Simulation summary

formula	symmetry	case	theory	remark	result
intermetallic Au2AgSn	P-6m2, No. 187	-	GGA-PBEsol	-	a-axis length 4.215 angstrom; lattice parameter c 5.495 angstrom; density 12.19 g/cm3; average nearest-neighbour interatomic distance 2.752 angstrom; shortest interatomic distance 2.710 angstrom
Ta3NbN4	Pm	-	GGA-PBE	-	average DOS within approximately ±0.4 eV of the Fermi level 0.315 states/eV per atom; G_VRH 69.07 GPa; Young's modulus (Voigt–Reuss–Hill average) 187.5 GPa; Poisson's ratio (Voigt–Reuss–Hill average) 0.357
(010)-oriented CsNC surface	Amm2, No. 38	14.4 Å thick film	DFT-LDA	doubtful: it includes the strain energy of another functional's geometry	surface energy 0.19 J/m^2
ordered Zr0.5Ti0.5Si2	F222, No. 22	-	GGA-PBE	-	average DOS within approximately ±0.2 eV of the Fermi level 0.350 states/eV per atom
Co4NiSi10	C2/m	neutral Si vacancy (site 3 of 5), 45-atom cell, from the pure elements	vdW-DF-cx	doubtful: it includes the strain energy of another functional's geometry	E_f 2.44 eV
ordered W0.5Mo0.5Se2	C2/m, No. 12	vanadium-for-Mo substitution, 1 in every 4 substituted	PBE+D3(BJ)	-	a-axis length 25.90 angstrom; unit cell dimension b 3.284 angstrom; lattice parameter c 5.688 angstrom; mean dopant–neighbour distance over the 6 closest atoms 2.481 angstrom; atomic volume change ΔΩ/Ω0 -0.647 %
(100)-oriented ordered Sn0.5Ge0.5O2 surface	Cmmm, No. 65	12.9 Å thick film	HSE06@PBE	-	EA 6.97 eV
HfTe2 (hafnium ditelluride)	P-3m1, No. 164	-	DFT-LDA	doubtful: it includes the strain energy of another functional's geometry	E_f -0.82 eV per atom
gallium vanadium carbide (GaVC2)	P6_3mc, No. 186	(10-10) surface, 11.4 Å thick film	optB88-vdW	-	EA 3.90 eV
Co	Fm-3m	(001) surface, 15.6 Å film	GGA-PBEsol	-	average nearest-neighbour interatomic distance 2.425 angstrom; extent of the slab's atomic coordinates along the surface normal 13.76 angstrom; shortest interatomic distance 2.401 angstrom
(001)-oriented Pb3SSe2 surface	Immm, No. 71	19.6 Å thick film	PET-OMAD-S (machine-learned potential)	-	surface energy 0.42 J/m^2
aluminum tantalum nitride (Al3Ta3N8)	Pm, No. 6	-	r2SCAN0	-	calculated maximum bandgap in the neighbourhood of the Fermi energy 3.407 eV; calculated HOMO-LUMO gap 3.407 eV